Simulation summary

r2SCAN predicts that Nb2S3Te (P3m1) (remark: doubtful: it includes the strain energy of another functional's geometry) has a formation energy from the elements of -1.0 eV atom⁻¹.
r²SCAN+rVV10 predicts that W2Mo2S3Te5 (Pm) (remark: doubtful: it includes the strain energy of another functional's geometry) has a formation energy from the elements of -0.4 eV atom⁻¹.
Experiment gives Mo2C (Pbcn) a formation enthalpy of -52.3 kJ/mol (orthorhombic, 298 K). PBEsol gives Mo2C (Pbcn) a formation energy from the elements of -0.2 eV atom⁻¹.
WC predicts that SnGe4SSe4 (C2/m) (remark: doubtful: it includes the strain energy of another functional's geometry) has a formation energy from the elements of -0.3 eV atom⁻¹.
r²SCAN+rVV10 predicts that VFeP2S6 (C2) (remark: doubtful: it includes the strain energy of another functional's geometry) has a formation energy from the elements of -0.7 eV atom⁻¹.
r2SCAN gives SnTi2O6 (C222) (remark: doubtful: it includes the strain energy of another functional's geometry) a formation energy from the elements of -2.6 eV atom⁻¹.
SevenNet-l3i5 (machine-learned potential) predicts that AlPb2NbO6 (Pmm2) has a formation energy from the elements of -2.1 eV atom⁻¹.
PBE+D3(BJ) gives In5PAs4 (R3m) a formation energy from the elements of -0.2 eV atom⁻¹.
PBE+D3(BJ) gives Nb4S6SeTe (P3m1) a formation energy from the elements of -1.0 eV atom⁻¹.
PBEsol gives YZn5 (P6/mmm) a formation energy from the elements of -0.3 eV atom⁻¹.
PET-OMat-S (machine-learned potential) predicts that HfCrN2 (P-6) (remark: not the ground state) has a formation energy from the elements of -0.9 eV atom⁻¹.
PBEsol gives ZnPtAgGa (F-43m) a formation energy from the elements of -0.2 eV atom⁻¹.
LAK gives Sn9Si7 (Cm) (remark: doubtful: it includes the strain energy of another functional's geometry) a formation energy from the elements of 0.2 eV atom⁻¹.
PW91 predicts that V6BiN2 (P312) has a formation energy from the elements of -0.2 eV atom⁻¹.
PBE predicts that MgCd3Zn2O6 (P3m1) (P3m1 order with 12% unlike pairs) has a formation energy from the elements of -1.4 eV atom⁻¹.
PBEsol predicts that BiAl3O6 (Cm) (remark: doubtful: it includes the strain energy of another functional's geometry) has a formation energy from the elements of -2.4 eV atom⁻¹.
r²SCAN+D3(BJ) gives BiSbSe3 (Cm) a formation energy from the elements of -0.4 eV atom⁻¹.
MACE-MPA-0 (machine-learned potential) predicts that Sn4S7Se (R3m) has a formation energy from the elements of -0.4 eV atom⁻¹.
LDA predicts that TiTaNb4N6 (P3m1) (remark: doubtful: it includes the strain energy of another functional's geometry) has a formation energy from the elements of -1.6 eV atom⁻¹.
r2SCAN predicts that Ta2NbC3 (P-3m1) has a formation energy from the elements of -0.7 eV atom⁻¹.
PBE+U predicts that Ca2IrNiO6 (P21/c) has a formation energy from the elements of -2.1 eV atom⁻¹.
PBEsol predicts that In6NAs5 (P3m1) has a formation energy from the elements of 0.0 eV atom⁻¹.
LDA gives TaWRh3Cu (R3m) a formation energy from the elements of 0.0 eV atom⁻¹.
PBE+U predicts that Gd3Au6Ga2 (Im-3m) has a formation energy from the elements of -0.5 eV atom⁻¹.